formula & system & functional & remark & O 1s core-level binding energy shift relative to the O average in the defect-free film [eV] \\
\hline
amorphous InGaZnO4 & O atom (of a hydroxyl; neighbours Ga at 1.97 Å (which has 5 O), In at 2.15 Å (6 O); H at 0.975 Å; 0.98 Å from the defect) at interstitial H (charge -1; as a hydroxyl; nearest metals Zn at 2.2 Å, Zn at 2.3 Å, Ga at 2.4 Å, In at 2.7 Å and In at 3.0 Å) & LAK ΔSCF on r2SCAN geometries & a learned potential made the glass; it may ionize in a larger cell; metals trap two of the electrons, and in HSE06 such forms are almost never as stable as charge +1; includes a lasting rearrangement of the glass; without the cell's charged background, about 0.2 eV higher per unit of positive charge & 1.53 \\